DFT results

compound & space group & theory & calculated direct band gap [eV] \\
\hline
WSeTe & P-6m2 & PBE & 0.715 \\